Calculated properties

*C$_{6}$H$_{6}$ + *O → *cyclo[CCHCHCHCHCH] + *OH on the (211) facet of Rh | harmonic transition-state theory on r²SCAN+rVV10//rev-vdW-DF2 (remark: the same calculation in rev-vdW-DF2 missed its lab check on barriers; the slab's lower magnetic state isn't used) | log10 of the site-normalized forward rate constant in s⁻¹ at unit coverages, 200 °C 1.1 | log10 of the site-normalized forward rate constant in s⁻¹ at unit coverages, 300 °C 3.2 | log10 of the site-normalized forward rate constant in s⁻¹ at unit coverages, 400 °C 4.7 | log10 k$_{b}$ (s⁻¹ per site, unit coverages) at 300 °C 1.7
the reaction Co(acac)2* → Co(CH3C(O)CHC(CH2)O)(acac)* + H* on Co(0001), acac: acetylacetonate | harmonic transition-state theory on optB88-vdW//rev-vdW-DF2 (remark: the same calculation in rev-vdW-DF2 missed its lab check on barriers; it probably has a faster way to split) | log10 k$_{fwd}$ (s⁻¹) at 200 °C 9.4 | log10 k$_{fwd}$ (s⁻¹) at 300 °C 9.9 | log10 k$_{fwd}$ (s⁻¹) at 400 °C 10.4 | log10 k$_{b}$ (s⁻¹ per site, unit coverages) at 300 °C 6.7 | reactive sticking coefficient at 300 °C (log10) 0.0
acetylacetone dissociation (Hacac* → acac* + H*) on Ru(0001), Hacac: acetylacetone (enol), acac: acetylacetonate | harmonic transition-state theory on rev-vdW-DF2 (remark: this method missed its lab check on barriers) | log10 k$_{fwd}$ (s⁻¹) at 200 °C 8.2 | log10 k$_{fwd}$ (s⁻¹) at 300 °C 9.1 | log10 k$_{fwd}$ (s⁻¹) at 400 °C 9.7 | log10 k$_{b}$ (s⁻¹ per site, unit coverages) at 300 °C 3.2 | reactive sticking coefficient at 300 °C (log10) 0.0
bond-breaking step that turns adsorbed CHCCHC into adsorbed CCHCC plus hydrogen adatom on Al/Ir-terminated IrAl(110) | harmonic transition-state theory on RPBE//rev-vdW-DF2 (remark: a much lower path may exist) | log10 k$_{fwd}$ (s⁻¹) at 200 °C 2.6 | log10 k$_{fwd}$ (s⁻¹) at 300 °C 4.6 | log10 k$_{fwd}$ (s⁻¹) at 400 °C 6.0 | log10 k$_{b}$ (s⁻¹ per site, unit coverages) at 300 °C 5.3
bond scission of adsorbed HCHO that gives CH$_{2}$* and O* on iridium (111) | harmonic transition-state theory on RPBE//rev-vdW-DF2 | log10 k$_{fwd}$ (s⁻¹) at 200 °C 3.5 | log10 k$_{fwd}$ (s⁻¹) at 300 °C 5.2 | log10 k$_{fwd}$ (s⁻¹) at 400 °C 6.4 | log10 k$_{b}$ (s⁻¹ per site, unit coverages) at 300 °C 3.1 | reactive sticking coefficient at 300 °C (log10) -10.7
SiHBr* → SiBr* + H* on the Si-terminated NbSi$_{2}$(10-12) surface | harmonic transition-state theory on rev-vdW-DF2 (remark: this method missed its lab check on barriers) | log10 k$_{fwd}$ (s⁻¹) at 200 °C 13.0 | log10 k$_{fwd}$ (s⁻¹) at 300 °C 13.1 | log10 k$_{fwd}$ (s⁻¹) at 400 °C 13.1 | log10 k$_{b}$ (s⁻¹ per site, unit coverages) at 300 °C 9.3
bond-breaking step that turns adsorbed CH$_{3}$CH$_{2}$CH into adsorbed CH$_{3}$CH$_{2}$C plus hydrogen adatom on Ni/Si-terminated NiSi(111) | harmonic transition-state theory on r²SCAN+rVV10//rev-vdW-DF2 (remark: the same calculation in rev-vdW-DF2 missed its lab check on barriers) | log10 k$_{fwd}$ (s⁻¹) at 200 °C 1.8 | log10 k$_{fwd}$ (s⁻¹) at 300 °C 3.8 | log10 k$_{fwd}$ (s⁻¹) at 400 °C 5.3 | log10 k$_{b}$ (s⁻¹ per site, unit coverages) at 300 °C 2.5
elementary step H$_{2}$* + Cl* → HCl* + H* on Mo$_{3}$Si(110) with Si termination | harmonic transition-state theory on optB88-vdW//rev-vdW-DF2 (remark: the same calculation in rev-vdW-DF2 missed its lab check on barriers) | log10 of the site-normalized forward rate constant in s⁻¹ at unit coverages, 200 °C 2.3 | log10 of the site-normalized forward rate constant in s⁻¹ at unit coverages, 300 °C 4.3 | log10 of the site-normalized forward rate constant in s⁻¹ at unit coverages, 400 °C 5.8 | log10 k$_{b}$ (s⁻¹ per site, unit coverages) at 300 °C 13.1
reaction Ta((CH3)3CN)(N(CH3)2)2N* → Ta((CH3)3CN)(N(CH3)2)2* + N* on N-terminated ε-TaN(10-11) | harmonic transition-state theory on optB88-vdW//rev-vdW-DF2 (remark: the same calculation in rev-vdW-DF2 missed its lab check on barriers; no saddle was found on the path) | log10 k$_{fwd}$ (s⁻¹) at 200 °C 5.0 | log10 k$_{fwd}$ (s⁻¹) at 300 °C 6.2 | log10 k$_{fwd}$ (s⁻¹) at 400 °C 7.1 | log10 k$_{b}$ (s⁻¹ per site, unit coverages) at 300 °C 4.8
decomposition of adsorbed CCHCH(O)CCC to adsorbed CCCCHO and adsorbed CHC on the Mo(110) surface | harmonic transition-state theory on optB88-vdW//rev-vdW-DF2 (remark: the same calculation in rev-vdW-DF2 missed its lab check on barriers) | log10 k$_{fwd}$ (s⁻¹) at 200 °C 9.2 | log10 k$_{fwd}$ (s⁻¹) at 300 °C 9.9 | log10 k$_{fwd}$ (s⁻¹) at 400 °C 10.4 | log10 k$_{b}$ (s⁻¹ per site, unit coverages) at 300 °C 0.2
elementary step CH$_{2}$OH* → CH$_{2}$* + OH* on Al$_{3}$Sc(111) with mixed Al/Sc termination | harmonic transition-state theory on optB88-vdW//rev-vdW-DF2 (remark: the same calculation in rev-vdW-DF2 missed its lab check on barriers) | log10 k$_{fwd}$ (s⁻¹) at 200 °C 8.0 | log10 k$_{fwd}$ (s⁻¹) at 300 °C 8.8 | log10 k$_{fwd}$ (s⁻¹) at 400 °C 9.4 | log10 k$_{b}$ (s⁻¹ per site, unit coverages) at 300 °C -9.1
reaction Ti(NH2)CpCl3* → TiCpCl3* + NH2* on N/Ti-terminated TiN(100) | harmonic transition-state theory on rev-vdW-DF2 (remark: this method missed its lab check on barriers) | log10 k$_{fwd}$ (s⁻¹) at 200 °C -1.1 | log10 k$_{fwd}$ (s⁻¹) at 300 °C 1.4 | log10 k$_{fwd}$ (s⁻¹) at 400 °C 3.2 | log10 k$_{b}$ (s⁻¹ per site, unit coverages) at 300 °C 9.6
bond scission of adsorbed CF$_{3}$C(O)$_{2}$CHC(O)CF$_{2}$O that gives CF$_{3}$C(O)$_{2}$CHC(O)CFO* and F* on copper (111) | harmonic transition-state theory on rev-vdW-DF2 (remark: this method missed its lab check on barriers; the saddle is mainly another motion than the bond's breaking) | log10 k$_{fwd}$ (s⁻¹) at 200 °C 10.2 | log10 k$_{fwd}$ (s⁻¹) at 300 °C 10.6 | log10 k$_{fwd}$ (s⁻¹) at 400 °C 10.9 | log10 k$_{b}$ (s⁻¹ per site, unit coverages) at 300 °C 4.3
the reaction cyclo[CH(SiH)CHCHCHCH]* → (Cp)* + SiH* on Si-terminated MnP-type RhSi(011) (axes b < a < c) | harmonic transition-state theory on rev-vdW-DF2 (remark: this method missed its lab check on barriers) | log10 k$_{fwd}$ (s⁻¹) at 200 °C 6.5 | log10 k$_{fwd}$ (s⁻¹) at 300 °C 7.7 | log10 k$_{fwd}$ (s⁻¹) at 400 °C 8.5 | log10 k$_{b}$ (s⁻¹ per site, unit coverages) at 300 °C 10.5
decomposition of adsorbed SiHBr to adsorbed SiBr and adsorbed H on silicon-terminated TiSi(210) (indexed with b < c < a) | harmonic transition-state theory on r²SCAN+rVV10//rev-vdW-DF2 (remark: the same calculation in rev-vdW-DF2 missed its lab check on barriers) | log10 k$_{fwd}$ (s⁻¹) at 200 °C 8.2 | log10 k$_{fwd}$ (s⁻¹) at 300 °C 9.1 | log10 k$_{fwd}$ (s⁻¹) at 400 °C 9.8 | log10 k$_{b}$ (s⁻¹ per site, unit coverages) at 300 °C 11.1
dissociation of SiH$_{2}$I$_{2}$* into SiHI$_{2}$* and H* on Si-terminated hexagonal MoSi$_{2}$(10-11) | harmonic transition-state theory on RPBE//rev-vdW-DF2 (remark: the saddle is mainly another motion than the bond's breaking; further bonds break past the saddle; the reactant is unbound in this method, so this means little) | log10 k$_{fwd}$ (s⁻¹) at 200 °C 9.2 | log10 k$_{fwd}$ (s⁻¹) at 300 °C 9.7 | log10 k$_{fwd}$ (s⁻¹) at 400 °C 10.1
reaction CH3* → CH2* + H* on Al/Ni-terminated NiAl(110) precovered with 8.5 CH3 per nm², 0.94 nm² surface supercell | harmonic transition-state theory on RPBE//rev-vdW-DF2 (remark: the layer rearranges into a higher form than its reference, and a lower one may exist) | log10 k$_{fwd}$ (s⁻¹) at 200 °C 4.6 | log10 k$_{fwd}$ (s⁻¹) at 300 °C 6.1 | log10 k$_{fwd}$ (s⁻¹) at 400 °C 7.2 | log10 k$_{b}$ (s⁻¹ per site, unit coverages) at 300 °C 7.6
F atom transfer from adsorbed SiF$_{2}$CH$_{3}$ to the Si-terminated C54-TiSi$_{2}$(111) surface, leaving SiFCH$_{3}$* | harmonic transition-state theory on r²SCAN+rVV10//rev-vdW-DF2 (remark: the same calculation in rev-vdW-DF2 missed its lab check on barriers) | log10 k$_{fwd}$ (s⁻¹) at 200 °C 8.4 | log10 k$_{fwd}$ (s⁻¹) at 300 °C 9.1 | log10 k$_{fwd}$ (s⁻¹) at 400 °C 9.6 | log10 k$_{b}$ (s⁻¹ per site, unit coverages) at 300 °C 11.7
the reaction Ru(acac)3* → Ru(acac)2* + acac* on Al-terminated RuAl(100) precovered with 1.2 acac per nm², 1.61 nm² cell, acac: acetylacetonate | harmonic transition-state theory on RPBE//rev-vdW-DF2 (remark: the path may rise further; only an estimate, as no saddle converged; may be too fast, as any rise to the separated fragments isn't counted) | log10 k$_{fwd}$ (s⁻¹) at 200 °C 9.9 | log10 k$_{fwd}$ (s⁻¹) at 300 °C 10.3 | log10 k$_{fwd}$ (s⁻¹) at 400 °C 10.6
the reaction Ir(PF3)2* → Ir(PF3)* + PF3* on Si-terminated IrSi(011) (axes b < a < c) | harmonic transition-state theory on r²SCAN+rVV10//rev-vdW-DF2 (remark: the same calculation in rev-vdW-DF2 missed its lab check on barriers) | log10 k$_{fwd}$ (s⁻¹) at 200 °C -2.4 | log10 k$_{fwd}$ (s⁻¹) at 300 °C 0.2 | log10 k$_{fwd}$ (s⁻¹) at 400 °C 2.1 | log10 k$_{b}$ (s⁻¹ per site, unit coverages) at 300 °C 5.7
the reaction COOH* → CO* + OH* on Mo/N-terminated β-Mo2N(001) | harmonic transition-state theory on rev-vdW-DF2 (remark: this method missed its lab check on barriers) | log10 k$_{fwd}$ (s⁻¹) at 200 °C 11.6 | log10 k$_{fwd}$ (s⁻¹) at 300 °C 11.9 | log10 k$_{fwd}$ (s⁻¹) at 400 °C 12.1 | log10 k$_{b}$ (s⁻¹ per site, unit coverages) at 300 °C 5.1
the reaction SiH3OCH(CH2N(CH3)2)(CH3)* → SiH2OCH(CH2N(CH3)2)(CH3)* + H* on Ni-terminated δ-Ni2Si(100) (axes b < a < c) | harmonic transition-state theory on RPBE//rev-vdW-DF2 (remark: it probably has a faster way to split) | log10 k$_{fwd}$ (s⁻¹) at 200 °C 13.0 | log10 k$_{fwd}$ (s⁻¹) at 300 °C 13.0 | log10 k$_{fwd}$ (s⁻¹) at 400 °C 13.0 | log10 k$_{b}$ (s⁻¹ per site, unit coverages) at 300 °C 12.6 | reactive sticking coefficient at 300 °C (log10) 0.0
bond scission of adsorbed SiH$_{2}$F$_{2}$ that gives SiHF$_{2}$* and H* on tungsten (110) | harmonic transition-state theory on r²SCAN+rVV10//rev-vdW-DF2 (remark: the same calculation in rev-vdW-DF2 missed its lab check on barriers; it probably has a faster way to split) | log10 k$_{fwd}$ (s⁻¹) at 200 °C 12.8 | log10 k$_{fwd}$ (s⁻¹) at 300 °C 12.8 | log10 k$_{fwd}$ (s⁻¹) at 400 °C 12.9 | log10 k$_{b}$ (s⁻¹ per site, unit coverages) at 300 °C 10.8 | reactive sticking coefficient at 300 °C (log10) 0.0
the reaction CH2N* → CH2* + N* on Si-terminated Mo5Si3(110) | harmonic transition-state theory on r²SCAN+rVV10//rev-vdW-DF2 (remark: the same calculation in rev-vdW-DF2 missed its lab check on barriers) | log10 k$_{fwd}$ (s⁻¹) at 200 °C -2.1 | log10 k$_{fwd}$ (s⁻¹) at 300 °C 0.5 | log10 k$_{fwd}$ (s⁻¹) at 400 °C 2.4 | log10 k$_{b}$ (s⁻¹ per site, unit coverages) at 300 °C -2.3
reaction CoCp2* → Co(cyclo[CCHCHCHCH])(Cp)* + H* on Co/Si-terminated CoSi(100) precovered with 20.5 Co per nm², 1.56 nm² surface supercell | harmonic transition-state theory on RPBE//rev-vdW-DF2 (remark: may include the slab's own magnetism; it may split as it lands; may be too fast, as any rise to the separated fragments isn't counted) | log10 k$_{fwd}$ (s⁻¹) at 200 °C 3.7 | log10 k$_{fwd}$ (s⁻¹) at 300 °C 5.4 | log10 k$_{fwd}$ (s⁻¹) at 400 °C 6.5
RhCl(CO)$_{2}$* + AlH$_{3}$* → AlH$_{3}$Cl* + Rh(CO)$_{2}$* step on the (110) surface of RhAl with mixed Al/Rh termination | harmonic transition-state theory on rev-vdW-DF2 (remark: this method missed its lab check on barriers; further bonds break past the saddle) | log10 of the site-normalized forward rate constant in s⁻¹ at unit coverages, 200 °C 4.6 | log10 of the site-normalized forward rate constant in s⁻¹ at unit coverages, 300 °C 6.0 | log10 of the site-normalized forward rate constant in s⁻¹ at unit coverages, 400 °C 7.0 | log10 k$_{b}$ (s⁻¹ per site, unit coverages) at 300 °C -2.0
reaction ZrI2* → ZrI* + I* on Si-terminated ZrSi2(021) (axes c < a < b) | harmonic transition-state theory on r²SCAN+rVV10//rev-vdW-DF2 (remark: the same calculation in rev-vdW-DF2 missed its lab check on barriers) | log10 k$_{fwd}$ (s⁻¹) at 200 °C 5.4 | log10 k$_{fwd}$ (s⁻¹) at 300 °C 6.6 | log10 k$_{fwd}$ (s⁻¹) at 400 °C 7.5 | log10 k$_{b}$ (s⁻¹ per site, unit coverages) at 300 °C 6.6
AlCl(ads) → Al(ads) + Cl(ads) on Al$_{3}$Ta(110) (Al termination) | harmonic transition-state theory on r²SCAN+rVV10//rev-vdW-DF2 (remark: the same calculation in rev-vdW-DF2 missed its lab check on barriers; the saddle is mainly another motion than the bond's breaking) | log10 k$_{fwd}$ (s⁻¹) at 200 °C 10.2 | log10 k$_{fwd}$ (s⁻¹) at 300 °C 10.6 | log10 k$_{fwd}$ (s⁻¹) at 400 °C 10.9 | log10 k$_{b}$ (s⁻¹ per site, unit coverages) at 300 °C 8.6 | reactive sticking coefficient at 300 °C (log10) 0.0
reaction PtF6* + Si* → PtF5* + SiF* on Si-terminated PtSi(011) (axes b < a < c) | harmonic transition-state theory on optB88-vdW//rev-vdW-DF2 (remark: the same calculation in rev-vdW-DF2 missed its lab check on barriers; the surface itself rearranges; DFT didn't follow the whole path) | log10 of the site-normalized forward rate constant in s⁻¹ at unit coverages, 200 °C 5.0 | log10 of the site-normalized forward rate constant in s⁻¹ at unit coverages, 300 °C 6.3 | log10 of the site-normalized forward rate constant in s⁻¹ at unit coverages, 400 °C 7.2 | log10 k$_{b}$ (s⁻¹ per site, unit coverages) at 300 °C -13.8
dissociation of adsorbed Ni(CH$_{2}$CHCH$_{2}$)(CH$_{2}$CHCH) into adsorbed Ni(CH$_{2}$CHCH$_{2}$) and CH$_{2}$CHCH on the Si-terminated NiSi$_{2}$(111) surface | harmonic transition-state theory on rev-vdW-DF2 (remark: this method missed its lab check on barriers) | log10 k$_{fwd}$ (s⁻¹) at 200 °C 10.9 | log10 k$_{fwd}$ (s⁻¹) at 300 °C 11.3 | log10 k$_{fwd}$ (s⁻¹) at 400 °C 11.6 | log10 k$_{b}$ (s⁻¹ per site, unit coverages) at 300 °C 6.7
reaction Ti(CH3CH(CH3)O)4* → Ti(CH3CH(CH3)O)3* + CH3CH(CH3)O* on Al-terminated γ-TiAl(110) | harmonic transition-state theory on rev-vdW-DF2 (remark: this method missed its lab check on barriers) | log10 k$_{fwd}$ (s⁻¹) at 200 °C 5.1 | log10 k$_{fwd}$ (s⁻¹) at 300 °C 6.6 | log10 k$_{fwd}$ (s⁻¹) at 400 °C 7.7 | log10 k$_{b}$ (s⁻¹ per site, unit coverages) at 300 °C 5.4 | reactive sticking coefficient at 300 °C (log10) 0.0